DFT results

| Crystal | Symmetry | Case | Method | Remark | Total spin moment m_s of the cell [μ_B] | Maximum atom-resolved spin moment [μ_B] |
|---|---|---|---|---|---|---|
| rhombohedral GaIn3P4 | R3m | Ge at the Ga position (Ge(Ga)), 1/4 substitution | PBEsol+D3 | doubtful | 0.225 | 0.048 |
| cubic BrClNa6O2 | Fm-3m | Se at the Cl position (Se(Cl)), 1/4 substitution | PBEsol | - | 0.998 | 0.152 |
| cubic Cl6Cs2Pt | Fm-3m | Te at the Cl position (Te(Cl)), 1/24 substitution | LDA | - | 1 | 0.442 |
| K2PdBr4 | P4/mmm | Sb substituting for Pd, 12.5% Sb | r2SCAN+D3(BJ) | - | 1 | 0.579 |